DFT results

C<sub>8</sub>H<sub>20</sub>Cu<sub>2</sub>I<sub>2</sub>N<sub>4</sub>S<sub>4</sub> (P-1, No. 2), at 1 GPa
functional: r²SCAN+D3(BJ)
remark: doubtful: the cell may not be fully relaxed
computed minimum vertical band gap: 2.224 eV